Calculated properties

[BEEF-vdW] SrPb4SeS4 [Imm2]: formation energy referenced to the Immm phases of SrPb4Se5 and SrPb4S5 = -0.439 meV/atom
[BEEF-vdW] SrPb4Se4S [Immm, no. 71]: formation energy referenced to the Immm phases of SrPb4Se5 and SrPb4S5 = 2.253 meV/atom